First-principles data

Substitutional scandium (Sc<sub>Si</sub>) in diamond cubic Si [No. 227] (charge 0, spin 1/2, about Cs symmetry, nucleus: Sc with 4 Si at 2.61 to 2.67 Å, part of the defect, 2.67 Å from the atom with the most spin) was studied in DD-PBE0 on HSE06 geometries (remark: sensitive to the k-mesh), where its Voronoi spin population of the atom equals 0.176 electrons. Within HSE, a vacancy on the silicon sublattice (V<sub>Si</sub>) in orthorhombic Si<sub>2</sub>N<sub>2</sub>O [No. 36] (charge -1, spin 1/2, about C1 symmetry, nucleus: Si with 1 O at 1.63 Å and 3 N at 1.71 to 1.74 Å, 1.71 Å from the atom with the most spin, the higher in isotropic coupling's size of 2 such) (remark: this charge is never the stable one) is found to have a Voronoi spin population of the atom of 0.004 electrons, a s-orbital spin population in the atom's PAW sphere of -0.004 electrons, a p-orbital spin population in the atom's PAW sphere of -0.007 electrons and a d-projected spin magnetization within the atom's PAW sphere of 0.007 electrons. A nickel-on-hafnium substitution (Ni<sub>Hf</sub>) in baddeleyite-type HfO<sub>2</sub> (charge -2, spin 1, about C1 symmetry, nucleus: O with 2 Hf at 1.99 to 2.01 Å and 1 Ni at 2.05 Å, 2.05 Å from the atom with the most spin) was studied in r²SCAN on HSE06 geometries, where its Voronoi spin population of the atom equals 0.066 electrons. A carbon-on-oxygen substitution paired with a nitrogen-on-oxygen substitution (C<sub>O</sub>–N<sub>O</sub>) in alpha-Al<sub>2</sub>O<sub>3</sub> [No. 167] (charge +1, spin 1, about C1 symmetry, nucleus: Al with 4 O at 1.75 to 2.18 Å, 1 N at 1.90 Å and 1 C at 2.02 Å, 2.02 Å from the atom with the most spin) was studied in HSE (remark: the ground state is unsure), where its Voronoi spin population of the atom equals 0.061 electrons, its s-orbital spin population in the atom's PAW sphere equals -0.004 electrons, its p-orbital spin population in the atom's PAW sphere equals 0.015 electrons and its d-projected spin magnetization within the atom's PAW sphere equals 0.024 electrons. An arsenic-on-silicon substitution paired with a vacancy on the silicon sublattice (As<sub>Si</sub>–V<sub>Si</sub>) in 4H-SiC (4H polytype, charge -2, spin 1/2, on the quasi-cubic site of Si and the quasi-cubic site of Si, about C1 symmetry, nucleus: Si with 4 C at 1.84 to 1.90 Å, 1.84 Å from the atom with the most spin) was studied in DD-PBE0 on HSE06 geometries, where its Voronoi spin population of the atom equals 0.014 electrons. Within r²SCAN on HSE06 geometries, a vacancy of Ge next to a vacancy of Si in zinc-blende SiGe [F-43m] (an ordered alloy, charge +1, spin 1/2, about Cs symmetry, nucleus: Si with 4 Ge at 2.39 to 2.42 Å, 3.94 Å from the atom with the most spin, mean of 2 alike) is found to have a Voronoi spin population of the atom of 0.025 electrons. An iron-on-hafnium substitution (Fe<sub>Hf</sub>) in monoclinic ordered Hf<sub>0.5</sub>Zr<sub>0.5</sub>O<sub>2</sub> [No. 7] (polar orthorhombic phase, Hf and Zr in alternate (001) planes, charge 0, spin 3, about C1 symmetry, nucleus: Fe with 6 O at 2.03 to 2.09 Å, part of the defect and with the most spin) was studied in DD-PBE0 on HSE06 geometries (remark: a lower, rearranged state exists), where its Voronoi spin population of the atom equals 4.263 electrons. Within DD-PBE0 on HSE06 geometries, a nickel-on-indium substitution (Ni<sub>In</sub>) in c-In<sub>2</sub>O<sub>3</sub> (charge 0, spin 1/2, on the In site with 6 O at a mean 2.18 Å, about Ci symmetry, nucleus: Ni with 6 O at 1.96 to 2.18 Å, part of the defect and with the most spin) is found to have a Voronoi spin population of the atom of 0.995 electrons. An aluminum-on-silicon substitution paired with a carbon-on-silicon substitution (Al<sub>Si</sub>–C<sub>Si</sub>) in β-Si<sub>3</sub>N<sub>4</sub> (charge 0, spin 1/2, about C1 symmetry, nucleus: Si with 4 N at 1.72 to 1.74 Å, 1.72 Å from the atom with the most spin, the lower in isotropic coupling's size of 2 such) was studied in DD-PBE0 on HSE06 geometries, where its Voronoi spin population of the atom equals 0.011 electrons. A carbon-on-lanthanum substitution (C<sub>La</sub>) in hexagonal La<sub>2</sub>O<sub>3</sub> [No. 164] (charge +3, spin 1, about C1 symmetry, nucleus: La with 7 O at 2.35 to 2.77 Å, 2.77 Å from the atom with the most spin) was studied in r²SCAN on HSE06 geometries (remark: a lower, rearranged state exists; not fully relaxed), where its Voronoi spin population of the atom equals -0.009 electrons. An aluminum-on-silicon substitution paired with a nitrogen-on-oxygen substitution (Al<sub>Si</sub>–N<sub>O</sub>) in α-quartz SiO<sub>2</sub> [No. 154] (charge +1, spin 1/2, about C1 symmetry, nucleus: Si with 4 O at 1.58 to 1.73 Å, 2.84 Å from the atom with the most spin) was studied in DD-PBE0 on HSE06 geometries, where its Voronoi spin population of the atom equals 0.003 electrons. Within DD-PBE0 on HSE06 geometries, an interstitial titanium atom (Ti<sub>i</sub>) in wurtzite GaN (charge +1, spin 3/2, about C3v symmetry, nucleus: Ti with 6 N at 2.18 to 2.38 Å and 6 Ga at 2.34 to 2.56 Å, part of the defect and with the most spin) (remark: the ground state is unsure) is found to have a Voronoi spin population of the atom of 1.907 electrons.